Computed values

Formula; Space group; Method; Result
Nb2WSi6; C222; r2SCAN; bulk modulus B 200 GPa
Ag₄AuBi; Pmma; r2SCAN; density of electronic states at ε_F 0.25 per eV per atom
Ba₂HgO₂Se₂Zn; P3m1; HSE06; "calculated minimum vertical gap between the valence and conduction bands 1.87 eV; calculated E_g^SOC 1.74 eV; calculated direct band gap with SOC 1.74 eV"
ScMgPtCu; F-43m; r2SCAN; density of electronic states at ε_F 0.53 per eV per atom